formula  symmetry  case  theory  remark  result
MgCu2SnTe4  I-4  neutral Mg-on-Sn antisite, 32-atom cell, from the pure elements  RPBE  doubtful: it includes the strain energy of another functional's geometry  ΔEf -0.68 eV
GeSb2SeTe3  Cm, No. 8  two-dimensional structure, 1-layer slab  DFT-LDA  doubtful  electron affinity χ 4.55 eV